Calculated properties

| Formula | Symmetry | Case | Functional | Remark | Energy of formation [eV] |
|---|---|---|---|---|---|
| TaWAl10 | P312 | neutral Ta-on-Al antisite (site 2 of 5), 36-atom cell, from the pure elements | MACE-MPA-0 (machine-learned potential) | - | -0.48 |
| B6Co21Mn2 | Fm-3m | neutral manganese-on-cobalt antisite defect (Mn(Co)) (14-fold site), 29-atom cell, from the pure elements | PBEsol | - | 0.02 |
| ordered AlP0.25As0.75 | Pmm2 | neutral arsenic-on-aluminum antisite defect (As(Al)) (next to 4 As), 32-atom cell, from the pure elements | LDA | doubtful: it includes the strain energy of another functional's geometry | 2.24 |
| AuGaIn | F-43m | neutral indium vacancy (V(In)), 24-atom cell, from the pure elements | PET-MAD-S 1.6 (machine-learned potential) | - | 1.06 |
| CN4Ti5 | C2/m | neutral titanium vacancy (V(Ti)) (next to 1 C and 5 N), 30-atom cell, from the pure elements | PBEsol | - | 4.43 |
| Ge2SiN4 | Cc | neutral N vacancy (site 4 of 4), 28-atom cell, from the pure elements | PBEsol | doubtful: the cell isn't fully relaxed | 2.50 |
| B1 lead monoselenide | - | neutral hydrogen interstitial defect (H(i)), 32-atom cell, Se-rich | PBE | doubtful | 1.08 |
| GeSi11 | Cm | neutral silicon vacancy (V(Si)) (site 9 of 11), 36-atom cell, Ge-rich | PET-OMat-S (machine-learned potential) | - | 3.37 |
| Pt3SSe5 | - | neutral Pt vacancy (next to 2 S and 4 Se) in a sheet, 27-atom cell, from the pure elements | r2SCAN | doubtful: it includes the strain energy of another functional's geometry | 3.46 |
| Cd2MgO6Zn3 | Cm | neutral cadmium vacancy (V(Cd)) (site 1 of 2), 36-atom cell, from the pure elements | r2SCAN | - | 5.31 |
| ordered Mg0.2Zn0.8O | Cm | neutral oxygen vacancy (V(O)) (site 2 of 5), 30-atom cell, from the pure elements | PBEsol | - | 4.24 |
| CrSiTe3 | - | neutral Cr vacancy in a sheet, 30-atom cell, from the pure elements | r2SCAN | - | 3.05 |
| C3GeSi4 | P-43m | neutral silicon interstitial (Si(i)), 64-atom cell, from the pure elements | AM05 | doubtful: it includes the strain energy of another functional's geometry | 1.80 |
| tetragonal scheelite bismuth vanadium tetraoxide | - | neutral vanadium vacancy (Vac(V)), 24-atom cell, from the pure elements | LDA | doubtful: it includes the strain energy of another functional's geometry | 15.85 |
| ScGeBi3Te7 | P3m1 | neutral Te vacancy (site 4 of 7), 36-atom cell, from the pure elements | SevenNet-0 (machine-learned potential) | doubtful: it includes the strain energy of another functional's geometry | 1.22 |
| As2Li2Mg3Se | P4/mmm | neutral magnesium vacancy (V(Mg)) (6-fold site), 32-atom cell, from the pure elements | PET-MAD-S 1.6 (machine-learned potential) | - | 2.42 |
| ordered Ga0.5Al1.5O3 | R3 | neutral hydrogen interstitial defect (H(i)), 40-atom cell, from the pure elements | r2SCAN | doubtful: it includes the strain energy of another functional's geometry | 4.47 |
| CoPt3Al6 | P3m1 | neutral Al vacancy (site 1 of 6), 30-atom cell, from the pure elements | PBE | doubtful: it includes the strain energy of another functional's geometry | 2.93 |
| HfZrTiN3 | Imm2 | neutral Ti-on-Zr antisite, 30-atom cell, from the pure elements | SCAN | doubtful: it includes the strain energy of another functional's geometry | -0.02 |
| NbSSe | P-6m2 | neutral selenium vacancy (V(Se)), 24-atom cell, from the pure elements | PBE+D3(BJ) | - | 2.41 |
| delta-molybdenum mononitride | P63mc | neutral nitrogen interstitial (N(i)), 32-atom cell, Mo-rich | PBE | doubtful: it includes the strain energy of another functional's geometry | 8.58 |
| TaNbAl6 | Cmmm | neutral Nb-on-Ta antisite, under -0.75% of biaxial strain in the (010) plane ({001} on the underlying tetragonal axes), 32-atom cell, from the pure elements | PET-OMAD-S (machine-learned potential) | - | -0.42 |
| Ge2PbSi | R3m | neutral hydrogen interstitial defect (H(i)), 28-atom cell, from the pure elements | PET-MAD-S 1.6 (machine-learned potential) | - | 0.73 |
| ordered LiInSe0.5S1.5 | C2 | neutral selenium-on-sulfur antisite defect (Se(S)) (site 2 of 2), 48-atom cell, from the pure elements | PET-MAD-S 1.6 (machine-learned potential) | - | 0.24 |
| ilmenite CdSnO3 | R-3 | neutral O interstitial, 40-atom cell, from the pure elements | SevenNet-l3i5 (machine-learned potential) | - | 1.83 |
| As3Ca2CsRb4 | I4/mmm | neutral arsenic vacancy (V(As)) (4-fold site), 30-atom cell, from the pure elements | SevenNet-0 (machine-learned potential) | - | 2.63 |
| Pt3SSe7Ti | Pm | neutral selenium vacancy (V(Se)) (site 6 of 7), 24-atom cell, from the pure elements | rev-vdW-DF2 | doubtful: it includes the strain energy of another functional's geometry | 1.73 |
| Al7Ca2Cu | P4mm | neutral calcium vacancy (V(Ca)) (next to 16 Al), 40-atom cell, from the pure elements | r2SCAN | - | 2.74 |
| LuORbS | R3m | neutral lutetium vacancy (V(Lu)), 28-atom cell, from the pure elements | PBE | doubtful | 7.86 |
| ordered Ge0.25Si0.75O2 | Cmmm | neutral oxygen vacancy (V(O)) (site 1 of 3), 24-atom cell, from the pure elements | AM05 | doubtful: it includes the strain energy of another functional's geometry | 5.03 |
| ordered YTiGe0.5Si0.5 | P4mm | neutral silicon vacancy (V(Si)), 24-atom cell, from the pure elements | SevenNet-l3i5 (machine-learned potential) | - | 3.03 |
| KTaO3 | Pm-3m | neutral Ta vacancy, 35-atom cell, from the pure elements | PBEsol | - | 18.71 |